Computed values

With EAM (force field), we obtain for rhombohedral Co₃Pt₃Ni₂ intermetallic (R3m) a shear modulus (Hill average) of 61.64 GPa, a Young's modulus (Hill average) of 167.4 GPa, an elastic constant C11 of 290.5 GPa, an elastic constant C12 of 157.0 GPa, an elastic constant C13 of 140.3 GPa and an elastic constant C33 of 309.9 GPa. Calculations on Mg2SnGeO6 (R3) with rigid-ion Morse (force field) yield a shear modulus (Hill average) of 78.96 GPa, a Young's modulus (Hill average) of 204.3 GPa, a highest zone-centre vibration of the computed cell of 805.3 cm⁻¹, an energy of mixing from MgSnO3 and MgGeO3 in the R-3 structure of 9.737 meV/atom, a Poisson's ratio (Hill average) of 0.294 and a longitudinal speed of sound in a polycrystal of 7.188 km/s. Calculations on rhombohedral BiSbBr₆ (R3) with optB88-vdW yield a shear modulus (Hill average) of 6.23 GPa, a Young's modulus (Hill average) of 16.06 GPa, an elastic constant C11 of 23.20 GPa, an elastic constant C12 of 10.23 GPa and an elastic constant C13 of 7.13 GPa. With PET-OMat-S (machine-learned potential), we obtain for trigonal InGaNAs (P3m1) a shear modulus (Hill average) of 14.66 GPa, a Young's modulus (Hill average) of 40.97 GPa, an elastic constant C11 of 67.94 GPa, an elastic constant C12 of 57.65 GPa, an elastic constant C13 of 58.28 GPa and an elastic constant C33 of 151.5 GPa. Calculations on monoclinic MgCo₃O₄ (magnesium cobalt oxide) (C2/m) with rigid-ion Morse (force field) (remark: not the ground state) yield a shear modulus (Hill average) of 95.84 GPa and a Young's modulus (Hill average) of 240.0 GPa. With DFT (PBE), we obtain for cubic ZrOS a shear modulus (Hill average) of 52.40 GPa, a Young's modulus (Hill average) of 138.7 GPa, an elastic constant C11 of 199.2 GPa, an elastic constant C12 of 97.12 GPa, an elastic constant C44 of 53.32 GPa and a Poisson's ratio (Hill average) of 0.324. Calculations on ScAlN2 (Pmmn) with DFT (PBEsol) yield a shear modulus (Hill average) of 163.9 GPa, a Young's modulus (Hill average) of 397.8 GPa, a Poisson's ratio (Hill average) of 0.213, a longitudinal speed of sound in a polycrystal of 10.31 km/s, a transverse speed of sound in a polycrystal of 6.228 km/s and an elastic Debye temperature of 957.4 K. With DFT-LDA, we obtain for zinc-blende CdTe (F-43m) a shear modulus (Hill average) of 15.85 GPa, a Young's modulus (Hill average) of 42.76 GPa, an elastic constant C11 of 59.93 GPa, an elastic constant C12 of 40.85 GPa, an elastic constant C44 of 22.26 GPa and a Poisson's ratio (Hill average) of 0.349. Experiment gives it a shear modulus of 14.2 GPa, a Young's modulus of 37 GPa (zincblende), a C11 of 53.3 GPa (single crystal, 293 K, ultrasonic), a C12 of 38.4 GPa (zincblende, 77 K), a C44 of 19.6 GPa (zincblende, 77 K) and a Poisson's ratio of 0.4.